Calculated properties

| crystal | space group | theory | DOS at the Fermi level [per eV per atom] |
|---|---|---|---|
| orthorhombic Ag₆InSb | Pmm2 | r²SCAN | 0.27 |
| tetragonal MgZnMn₄S₈ | I-4m2 | r²SCAN | 0.28 |